Computed values

r2SCAN with HSE06 band edges gives Sn vacancy in Cu2ZnSnS4 (I-4) (in the growth that favours it most) a formation energy with Fermi level at valence band top (charge +2) of 2.99 eV, a formation energy with Fermi level at valence band top (charge +1) of 3.16 eV, a formation energy with Fermi level at valence band top (charge -1) of 4.41 eV and a formation energy with Fermi level at valence band top (charge -3) of 6.52 eV.
r2SCAN+rVV10 with HSE06 band edges gives the v<sub>Mg</sub> defect in CuMgInTe<sub>3</sub> (Cm) (in the growth regime where the defect forms most readily) (remark: further charges may be stable) a formation energy with Fermi level at valence band top (charge -2) of 2.01 eV.